Computed values

Compound & Case & Theory & Spin density integrated over the atom's Voronoi cell [electrons] & net s-electron spin within the atom's projector augmented-wave sphere [electrons] & p-projected spin magnetization within the atom's PAW sphere [electrons] \\
\hline
silicon & C interstitial paired with a C interstitial, charge -1, spin 1/2, about Cs symmetry, nucleus: Si with 4 Si at 2.32 to 2.36 Å, 3.43 Å from the atom with the most spin, mean of 2 alike & HSE & 0.030 & 0.003 & 0.012 \\